DFT-LDA gives a substitutional sulfur impurity at the boron site (site 1 of 2) in YSc<sub>3</sub>B<sub>8</sub> in P6/mmm (1/16 substitution) (remark: doubtful: it includes the strain energy of another functional's geometry) a substitution energy E<sub>sub</sub> of -0.35 eV.
DFT (PBE) predicts that the (100) surface of FeCoNi in Imm2 (film 5.0 angstroms in thickness) has a nearest-neighbor distance averaged over all atoms of 2.401 angstrom, a separation of the film's two opposite outermost atomic planes of 3.588 angstrom and a shortest interatomic distance of 2.353 angstrom.
GFN1-xTB (tight binding) predicts that Al<sub>5</sub>InP<sub>3</sub>As<sub>3</sub> in P1 has a VRH shear modulus G of 27.99 GPa, a Young's modulus (Voigt–Reuss–Hill average) of 72.75 GPa, a highest Γ-point phonon frequency of the simulation cell of 417.1 1/cm and a mixing enthalpy with respect to Cm Al<sub>2</sub>PAs and Cm In<sub>2</sub>PAs of -122.8 meV/atom.
DFT (PBEsol) gives a substitutional tantalum impurity at the scandium site in B2 ScRu in Pm-3m (1/16 substitution) a lattice constant a of 3.166 angstrom, an average distance from the dopant site to its 8 nearest neighbors of 2.679 angstrom and a volumetric strain based on volume per atom of -0.207 %.
DFT (r2SCAN) predicts that a neutral hafnium vacancy defect in HfNbCN in P-6m2 (simulation box of 32 atoms) has a density of states N(E) averaged over approximately E<sub>F</sub> ± 0.4 eV of 0.241 states/eV per atom.
revPBE predicts that hexagonal molybdenum disilicide (remark: doubtful: the gap is so narrow that the bands may be crossed or inverted) has a calculated direct gap E<sub>g</sub>,dir of 0.533 eV.
PW91 gives the (010) surface of BaCoMnGe<sub>2</sub> in Fdd2 (film 5.3 angstroms in thickness) a largest single-site spin moment (m<sub>max</sub>) of 3.512 μB.
DFT (PBE) predicts that the (11-20) surface of In2AlP3 in P3m1 (4.1 Å film) has a calculated direct gap E<sub>g</sub>,dir of 2.111 eV.
MACE-MPA-0 (machine-learned potential) predicts that Mg substituting for Cu (site 1 of 2) in Cu3AsSe4 in I-42m (1 in 12) has a substitution energy E<sub>sub</sub> of -1.64 eV.
DFT (PBEsol) predicts that YTi<sub>2</sub>S<sub>4</sub>I in P4/mmm has a softest optical mode frequency at q = 0 (negative if unstable) of 40.59 1/cm.
DFT (PBEsol) predicts that the (11-20) surface of wurtzite gallium phosphide (film 7.8 angstroms in thickness) (remark: doubtful: it includes the strain energy of another functional's geometry) has a surface energy of 0.76 J m⁻². Measurements on GaP (zinc-blende, F-43m) find a surface energy of 1.9 J/m² ((110) face).
DFT (PBEsol) gives Sc4AlInN6 in C2/m a volume per atom of 11.0 Å³/atom.